crystal & space group & method & mean atomic volume [Å³ per atom] \\
\hline
Al5P2As3 & Imm2 & PET-OMAD-S+D3(BJ) (machine-learned potential) & 21.3 \\
Y2Pd2Au & P4/mbm & PET-OMAD-S (machine-learned potential) & 20.3 \\
Ba2PtSi & R3m & DFT (PBEsol) & 35.5 \\
Ni6Au2Sn4BiSb & P1 & HSE06 hybrid DFT & 17.5 \\
In3GaS4 & Cm & rev-vdW-DF2 & 25.4 \\
Mn2Al3Cd9 & C2 & DFT (PBEsol) & 18.9 \\
SrCd6Zn4 & P-6m2 & vdW-DF-C09 & 19.5 \\
CoNi3B4 & Cm & SevenNet-l3i5 (machine-learned potential) & 8.0 \\
ordered In0.8Ga0.2Te & Immm & r2SCAN meta-GGA & 29.3 \\
cubic calcium hexafluorozirconate & Fm-3m & r²SCAN+D3(BJ)+SOC & 19.3 \\
CuAgCdSnSe4 & C2 & r2SCAN meta-GGA & 26.2 \\
A15 Cr3Rh & - & DFT (PBEsol) & 11.9 \\
RhAl2 & Fm-3m & rSCAN & 16.5 \\
TaNbCr3Co & P2/m & SevenNet-l3i5 (machine-learned potential) & 13.6 \\
Ba3La3YO9 & R3 & DFT (PBEsol) & 18.7 \\
Nb2VC2 & C2/m & PET-MAD-S 1.6 (machine-learned potential) & 12.2 \\